DFT results

Crystal	Symmetry	Case	Theory	Remark	Result	measured
SnGe	Imm2	-	PBE	-	density of electronic states g(E) within roughly 0.2 eV on either side of the Fermi level 0.087 states/eV per atom	-
PtFe	P4/mmm	on the lattice of NiFe	r2SCAN	-	density of electronic states g(E) within roughly 0.2 eV on either side of the Fermi level 0.433 states/eV per atom; average vF 6.802 10⁵ m/s; electron spin polarization in an energy window around EF -18.11 %; highest spin moment of any atom 2.755 Bohr magnetons	unstrained PtFe (chemically ordered): ordered moment = 2.8 μB (for Fe, neutron diffraction)
MoSiC2	P3m1	-	PBEsol	-	density of electronic states g(E) within roughly 0.2 eV on either side of the Fermi level 0.435 states/eV per atom	-
CuAu7	C2/m	+3% biaxial strain in the (100) plane	LDA	doubtful: the k-mesh, or the interpolation on it, may be too coarse	density of electronic states g(E) within roughly 0.2 eV on either side of the Fermi level 0.281 states/eV per atom	-